Simulation summary

polar orthorhombic zirconia, point defect S_O, on the 4a site with 3 Zr + 1 O neighbours at a mean 2.23 Å / DFT (r2SCAN) (remark: this charge state isn't settled) / closest sulfur–zirconium distance, charge state -2 2.40 angstrom / displacement of S from the lattice site in charge state -2 0.40 angstrom